Simulation summary

CdZn3S4 (space group P3m1) was studied in PET-MAD-S 1.6+D3(BJ) (machine-learned potential), where its formation energy equals -0.98 eV atom⁻¹.
Mn2IrNi (space group C2/m) was studied in SevenNet-0 (machine-learned potential), where its formation energy equals -0.01 eV atom⁻¹.